Calculated properties

## (N$_2$)_i in amorphous In–Ga–Zn–O (In:Ga:Zn = 2:1:3), E$_F$ = E$_C$, N$_2$ gas reference, site bordering a void, molecular N$_2$ for q = 0, one N without metal bonds, the other with N–Zn bond length 2.48 Å
HSE06 (relaxed in HSE06) results
remark: a learned potential made the glass; not checked against measurements; without dispersion; one site in one model
formation energy of the defect in the 0 charge state: 2.20 eV

## carbon-doped oxide (SiCOH) with one CH3 for every three Si (amorphous Si$_{30}$C$_{10}$O$_{55}$H$_{30}$ model), reaction Si-CH3 + HF → Si-F + CH4 of one molecule with one Si-CH3 bond, one site picked for a low-lying product, d(Si–C) = 1.83 Å, attacked Si bound to 3 O + 1 C, leaving C to 3 H + 1 Si, ∠Si–C–X = 110°, 111°, 112°
PBE0-D3(BJ) on r2SCAN+rVV10 geometries results
remark: barely checked against measurements; the glass is a bond-switching model; probably about 0.2 eV too low, to judge by coupled cluster on molecules
barrier height ΔE‡ relative to the infinitely separated molecule and glass: 1.45 eV
E$_{TS}$ − E(lowest state of the molecule beside the bond): 1.43 eV

## gaseous SnH2Et2, name: diethyldihydridotin
B2GP-PLYP-D3(BJ)//ωB97X-D3(BJ) results
remark: not checked against measurements
vertical IE: 9.35 eV
AIE: 8.49 eV

## wurtzite AlN (P6$_3$mc), N-on-Al antisite defect, charge -2, spin 1, about Cs symmetry, nucleus: N with 3 Al at 1.79 to 1.80 Å, 2.76 Å from the atom with the most spin, mean of 2 alike
PBEsol on HSE06 geometries results
isotropic ¹⁴N hfcc: 6.39 MHz
¹⁴N dipolar HFCC A$_{dip}$ (A∥ = A$_{iso}$ + 2A_dip): 1.96 MHz
¹⁴N nuclear quadrupole coupling constant: -0.25 MHz
integrated spin magnetization in the atom's Voronoi volume: 0.079 electrons

## bare Ru(0001), reaction C5H7O2* + H2O → Hacac + OH* at a full inhibitor layer of acetylacetone (enol) (bound by Hacac → C5H7O2* + ½ H2; 2.5 per nm²), 1.57 nm² cell
r2SCAN+rVV10 results
atoms-in-molecules (AIM) charge of the reacting H atom at the transition state: 0.48 e

## corundum (Al$_2$O$_3$), C substitutional on Al, neutral, off-center C, 1 unpaired electron, defect concentration 1×10²⁰ cm⁻³, directionally averaged
PBEsol (partly with r2SCAN force constants) + T-matrix and Boltzmann transport results
remark: the same calculation in r2SCAN missed its lab check; leaves out scattering by the defect's spin or reorientation
loss of lattice thermal conductivity (LTC) at 300 K: 16 %
added lattice thermal resistivity Δ(1/κ$_L$) at 300 K: 5.2 m K/kW

## hydroxyl-terminated monoclinic HfO$_2$(-111) with 2.3 terminal and 2.3 bridged OH per nm², band of the twist of CH2 bonded to C and S (mixed with the rock of CH3 bonded to C; wag of CH2 bonded to C and S; one mode per cell) at the reacting site after the step OH* + EtSH → SEt* + H2O, simulation cell of 1.3 nm²
PBEsol results
remark: not checked against measurements; the product may have lower forms
IR intensity per cell from the dynamic dipole normal to the surface: 0.8 km/mol

## clean Si-Co-Si trilayer-terminated CoSi$_2$(111), Ta atom (in C8H24N4Ta; bonded to 4 N, and to Co and Si of the surface) of reacted Ta(NMe2)5 (split into C8H24N4Ta (on Co and Si) and C2H6N (on Si)), at a coverage of 0.91/nm²
r2SCAN on r2SCAN+rVV10 geometries results
remark: other products may be lower
net Bader charge of the tantalum atom in the ground state: 2.24 e
Bader charge of Ta with the core hole (hole charge included): 1.72 e
extra electrons in the adsorbate's Bader volumes with the core hole relative to the ground state (overestimate of charge transfer): 1.18

## ZrO$_2$:Ti (6.25 cat%) in the monoclinic P21/c phase, film constrained in plane to the (111) net of the polar phase, biaxially strained by 0%, own lowest-energy orientation, alloy modeled by one Zr$_{30}$Ti$_2$O$_{64}$ SQS
r2SCAN+rVV10 results
remark: not checked against measurements; the monoclinic phase is strongly distorted
shortest lattice parameter of the pseudocubic cell: 5.074 Å
intermediate pseudocubic lattice constant: 5.175 Å
maximum pseudocubic lattice parameter: 5.398 Å

## bare Mo(110) slab, reaction MoOCl4 → MoOCl4* (between the inhibitors) at a full inhibitor layer of butanethiol (bound by BuSH → C4H9S* + ½ H2; 5.9 per nm²), supercell area of 1.54 nm²
r2SCAN+rVV10 results
remark: not checked against measurements; the inhibitors move aside, over an unknown barrier
reaction energy from the separated reactants to the adsorbed products: -2.21 eV

## a-Si$_3$N$_4$ with an areal density of 4.3 per nm² for NH$_2$ and 4.3 per nm² for NH, reaction Mo(CO)6 → Mo(CO)5* + CO at a full inhibitor layer of methanesulfonic acid (bound by MeSO3H + NH2* → CH3SO3* + NH3; 3.4 per nm²), less one molecule per cell,, supercell area of 1.16 nm²
ωB97M-V//r2SCAN+rVV10 results
remark: not checked against measurements; its edge-sharing tetrahedra may be unusually reactive; one patch of a glass that a learned potential made; the slab has a lower form
transition-state energy relative to the separated reactants: 0.69 eV
activation barrier from the adsorbed state: 1.45 eV
shift of the transition-state energy by the inhibitor, inhibited less uninhibited surface, each at its best site: 0.12 eV
reaction energy from the separated reactants to the adsorbed products: 0.12 eV
reaction energy from the separated reactants to the separated products: 0.29 eV

## gas-phase reaction Mo(OiPr)4 → MoH(OiPr)3 + Me2CO
ωB97M-V//PBE0-D3(BJ) results
remark: not checked against measurements; a ground state's spin is unsure
reaction enthalpy ΔH$_r$ at T = 298 K: 105.5 kJ/mol
Gibbs free energy change of the reaction at 298 K and 1 bar: 48 kJ/mol
Gibbs free energy change of the reaction at 500 K and 1 bar: 7 kJ/mol
Gibbs free energy change of the reaction at 700 K and 1 bar: -34 kJ/mol

## electron-induced dipolar dissociation of gaseous ZrCl$_2$(NH$_2$)$_2$ into ZrCl$_2$(NH$_2$)⁺ and NH$_2$⁻
B2GP-PLYP-D3(BJ)//ωB97X-D3(BJ) results
remark: not checked against measurements
reaction threshold energy from thermochemistry at 0 K: 10.72 eV

## amorphous-phase InGaZnO$_4$, O atom (bonded to 2 In and 1 Ga; 2.18 Å from the defect) at interstitial H (charge -1; as a hydroxyl; nearest metals In at 2.5 Å, Ga at 2.6 Å, Ga at 2.7 Å, In at 2.8 Å and Ga at 2.9 Å)
r2SCAN results
remark: not checked against measurements; a learned potential made the glass; metals trap two of the electrons, and in HSE06 such forms are almost never as stable as charge +1; without the cell's charged background, about 0.2 eV higher per unit of positive charge; with the core hole its sign may differ
O 1s binding energy shift in the initial-state approximation, relative to the O mean in the pristine film: -0.19 eV
initial-state O 1s core-level binding energy shift relative to the same atom in the defect-free structure: 0.18 eV

## 4H-SiC (P6$_3$mc), B-C pair (B$_{C}$–C$_{i}$), 4H polytype, charge 0, spin 1/2, on the quasi-cubic site of C, about Cs symmetry, nucleus: B with 1 C at 1.39 Å and 2 Si at 1.87 to 1.90 Å, part of the defect, 1.39 Å from the atom with the most spin
r2SCAN on HSE06 geometries results
remark: this charge is never the stable one
nuclear quadrupole coupling constant of ¹¹B: 5.46 MHz
integrated spin magnetization in the atom's Voronoi volume: 0.068 electrons

## Hf$_{0.5}$Zr$_{0.5}$O$_2$ (polar orthorhombic, Pca2_1) co-doped with Al on 12.5% and Ti on 6.25% of cation sites, with charge-compensating vacancies on 3.12% of the O sublattice, fully relaxed Hf$_{13}$Zr$_{13}$Al$_4$Ti$_2$O$_{62}$ supercell, one special quasi-random structure
r2SCAN+rVV10 results
remark: a more distorted form of the stress-free polar phase is lower
average volume per cation: 32.98 Å^3
mean polar shift of the anions from ideal fluorite positions: 0.199 Å

## polar orthorhombic (Pca21) Hf0.5Zr0.5O2 with Ge on 6.25% of the cation sites, (001) film at -2% biaxial strain, one quasi-random Hf15Zr15Ge2O64 cell, single domain, axis 1 the long one and 3 along the polarization as counted from fluorite
PBEsol results
remark: not checked against measurements
33 component of the piezoelectric stress tensor e: -1.07 C/m2
31 component of the piezoelectric stress tensor e: -1.43 C/m2
32 component of the piezoelectric stress tensor e: -1.85 C/m2
15 component of the piezoelectric stress tensor e: -0.16 C/m2
24 component of the piezoelectric stress tensor e: 0.88 C/m2

## monoclinic (P21/c) ZrO2 with Y on 18.8% of the cation sites and compensating vacancies on 4.69% of the O sites, stress-free, one quasi-random Zr26Y6O61 cell
LDA results
ε$_r$^S (static, mean): 18.4
mean high-frequency relative permittivity: 5.00
lowest principal clamped static permittivity ε^S: 16.4
intermediate principal static dielectric constant at constant strain: 18.8
ε$_{max}$^S (static, largest principal value): 20.0

## fluorine substituting for oxygen in amorphous indium gallium oxide with In:Ga = 1:2, O site originally coordinated by Ga (1.83 Å) and two In (2.06 and 2.15 Å)
HSE06 results
remark: a learned potential made the glass; not checked against measurements; one site in one model
energy of the oxygen vacancy filling reaction with half a molecule of F$_2$ (defect charge 0 unfilled and +1 filled, Fermi level at the conduction band minimum, negative if favoured): -3.37 eV
energy of the oxygen vacancy filling reaction with half a molecule of F$_2$ (defect charge +2 unfilled and +1 filled, Fermi level at the conduction band minimum, negative if favoured): -3.73 eV

## C in place of one Rh atom 1.8 Å below the Rh(100) surface, C relaxes off the site
BEEF-vdW on rescaled rev-vdW-DF2 geometries results
remark: the same calculation in rev-vdW-DF2 missed its lab check on pure metals
formation energy of substitutional C at the Rh site with respect to CH$_4$(g) − 2 H$_2$(g) and Rh(s): 2.15 eV
segregation energy E$_{seg}$ with respect to the same type of site at a depth of 3.7 Å (negative if this site is favoured): -1.41 eV

## InAs:Sn (F-43m, [Sn] = 1.1×10²¹ cm⁻³, 6.25% of the In sublattice), periodically repeated neutral impurities, r2SCAN+rVV10 lattice of the pure host
r2SCAN results
remark: not checked against measurements; rough, as the carriers share unlike valleys
direction-averaged linear strain of the lattice at zero stress: 0.347 %
fractional lattice constant change divided by dopant number density: 3.12 Å^3
calculated strain-only band gap change ΔE$_g$ on doping: -0.057 eV

## interstitial B at the Σ5 (210)[001] symmetric tilt grain boundary in L12 Al$_3$Sc, one impurity atom per 1.12 nm²
r2SCAN results
remark: not checked against measurements
Rice-Wang change in work of separation per solute atom, solute at its most stable site on either fracture surface (negative if embrittling): -0.18 eV
change in ideal work of separation per area, solute in its most stable free-surface site on either side: -0.03 J/m2
E$_{seg}$^FS (interstitial in bulk Al$_3$Sc → lowest-energy site on either fracture surface, negative = bound): -1.07 eV

## gaseous MgH(OiPr), name: hydrido(isopropoxo)magnesium
ωB97X-D3(BJ) results
magnesium–hydrogen distance (centre to ligand): 1.691 Å
distance between Mg and O: 1.768 Å
H-Mg-O bond angle: 179 °

## amorphous InZnO_x (In/Zn = 1/3), hydroxyl's O at interstitial H (charge +1)
r2SCAN with half a core hole results
remark: such values missed their lab check; a learned potential made the glass; some sites include a lasting rearrangement of the glass
site-averaged O K-edge XANES onset energy (15 sites, 0.25 Mb cross-section criterion, 1 eV broadening, energy scale aligned with the measured ZnO peak): 533.45 eV
minimum O K-edge absorption onset over 15 sites (cross-section threshold 0.25 Mb, 1 eV broadening, calibrated to the measured ZnO peak): 532.76 eV
max E$_{onset}$ of the O K edge (15 sites, σ$_{abs}$ = 0.25 Mb, broadening 1 eV, aligned to exp. ZnO peak): 534.03 eV
O K-edge NEXAFS onset scatter (1σ, N = 15 sites): 0.40 eV
⟨E$_{onset}$⟩ of O K-edge XAS over the 3 sites bound to 1 In and 2 Zn (σ = 0.25 Mb, 1 eV smearing, energy scale set by the measured ZnO peak): 533.40 eV
average K-edge X-ray absorption threshold of the 9 oxygen sites bound to 3 Zn, taken where the cross section reaches 0.25 Mb with 1 eV broadening and calibration against the measured peak of ZnO: 533.69 eV

## gaseous furan
ωB97M-V without VV10//ωB97X-D3(BJ) results
electric dipole moment: 0.64 D
mean electronic polarisability at zero frequency: 7.20 Å^3

## adsorbed CH$_3$NHCCH$_2$ on Co(0001)
rev-vdW-DF2 results
smallest bond length between C of the adsorbate and Co of the surface: 1.90 Å
smallest bond length between N of the adsorbate and Co of the surface: 2.08 Å
internal C-C bond length of the adsorbate: 1.43 Å
longest C-N bond length in the adsorbate: 1.47 Å

## a-In-Ga-Zn-O (In:Ga:Zn = 10:1:1) containing an O_i defect, site relaxing to a peroxide at q = 0, first O: d(O–In) = 2.29, 2.37 Å, second O: d(O–Zn) = 2.07 Å, d(O–In) = 2.18, 2.30 Å
HISS results
remark: a learned potential made the glass; not checked against measurements, and a related check on crystals missed; a single hole may be bound too weakly; one site in one model
(0/-) charge transition level below the CBM: 1.17 eV
(-/2-) charge transition level below the CBM: 1.00 eV
(0/-) charge transition level above the VBM: 1.81 eV
(-/2-) charge transition level above the VBM: 1.98 eV

## ZnCl(a) → Zn(a) + Cl(a) dissociation step on the Cu(111) facet
rev-vdW-DF2 results
remark: this method puts whole depositions too far uphill
energy change of the surface reaction, each species adsorbed on its own: 0.15 eV

## dissociative electron attachment to gas-phase TaO(NH$_2$)$_2$ yielding O⁻ and Ta(NH$_2$)$_2$
CCSD(T)//ωB97X-D3(BJ) results
remark: not checked against measurements
reaction threshold energy from thermochemistry at 0 K: 6.86 eV

## dissociation of adsorbed CH$_2$CH into adsorbed CH$_2$ and CH on the Si-terminated (112) surface of tetragonal WSi$_2$
RPBE//rev-vdW-DF2 results
remark: the surface itself rearranges
forward barrier E$_a$,fwd, referenced to the adsorbed reactant: 0.90 eV

## rocksalt MgO, diffusion of interstitial As, path: the lowest for long-range travel, charge -1
PBEsol results
remark: not checked against measurements
lowest principal value of the migration dipole tensor, P$_{saddle}$ − ⟨P$_{ground}$⟩ with the ground state averaged over its orientations (positive when it dilates the lattice): -3.7 eV
middle eigenvalue of ΔP = P$_{saddle}$ − ⟨P$_{ground}$ state⟩, with ⟨ ⟩ the average over orientations (positive for lattice expansion): -0.8 eV
largest principal value of the saddle-point elastic dipole tensor relative to the orientationally averaged ground-state dipole tensor (positive for lattice expansion): 15.2 eV

## Y/Ta-codoped ZrO$_2$ in the antipolar Pbca phase, 3.12 cation% Y and 3.12 cation% Ta, fully relaxed Zr$_{30}$YTaO$_{64}$ supercell, one special quasi-random structure
HSE06 on r2SCAN+rVV10 geometries results
remark: not checked against measurements
calculated electronic band gap (counting any defect levels): 5.27 eV